When potassium incorporated on the molybdenum sublattice (K_Mo) in hexagonal MoTe2 is calculated with r²SCAN+rVV10, the nearest-neighbor K-Te distance (charge state -2) is 3.00 Å and the Δr(K) from the lattice site, q = -2 is 0.06 Å.